DFT results

- gaseous Hf(NH2)2, name: diamidohafnium: ωB97M-V//ωB97X-D3(BJ) (remark: not checked against measurements; the spin-orbit correction may lower a closed shell slightly too much; more diffuse functions might bind the anion more) adiabatic electron affinity (EA_a) 0.05 eV
- gaseous BBr3(OMe2)⁺, doublet, cation of: tribromo(dimethyl ether)boron: ωB97X-D3(BJ) B partial atomic charge (Hirshfeld) 0.09 e, least positive bromine partial atomic charge (Hirshfeld) -0.01 e, maximum Br partial atomic charge (Hirshfeld) 0.19 e, Hirshfeld charge on the dimethyl ether ligand 0.53 e, Hirshfeld atomic spin population of boron 0.02, lowest Hirshfeld spin population on a single Br atom 0.00
- non-crystalline SiO2 with 4.1 surface OH groups per square nanometer, reaction O-H* + Ru(dmpd)2 → O-Ru(dmpd)* + Hdmpd (Ru(dmpd)2 = bis(2,4-dimethylpentadienyl)ruthenium) at a full inhibitor layer of acetic acid (bound by AcOH + OH* → C2H3O2* + H2O; 3.4 per nm²), less one molecule per cell,, 1.45 nm² surface unit cell, gas-phase pressure of 10 Pa: transition-state theory on optB88-vdW//r2SCAN+rVV10 (remark: not checked against measurements; a lower path may exist; a spectator ligand has slipped on or left its metal; an unconfirmed saddle; one patch of a glass that a learned potential made; the separated products may be too high; the slab has a lower form; with estimated vibrations) log10(net TOF / s⁻¹) at 150 °C, without competing reactions -14.1, log10(net TOF / s⁻¹) at 250 °C, without competing reactions -11.7, log10(net TOF / s⁻¹) at 350 °C, without competing reactions -10.1
- the reaction IrCp(CO)2(g) + 15/2 H2(g) → Ir(s) + 2 CO(g) + 5 CH4(g): RPBE//rev-vdW-DF2 (remark: this method missed its lab check, putting depositions too far uphill) ΔE_elec of reaction -5.26 eV, Gibbs free energy change at 200 °C for gaseous reactants and products each at 1 bar -3.74 eV, Gibbs free energy change at 300 °C for gaseous reactants and products each at 1 bar -3.64 eV, Gibbs free energy change at 400 °C for gaseous reactants and products each at 1 bar -3.51 eV